First-principles data

1. Zn₄SeS₃ (space group No. 215), C at the S position, chemically ordered alloy: DD-RSH-CAM C–S nearest-neighbour bond length for charge +4 1.68 angstrom, displacement of C from the lattice site in charge state +4 2.48 angstrom, C–S nearest-neighbour bond length for charge +3 1.76 angstrom, displacement of C from the lattice site in charge state +3 2.31 angstrom, C–S nearest-neighbour bond length for charge +2 1.69 angstrom, displacement of C from the lattice site in charge state +2 1.24 angstrom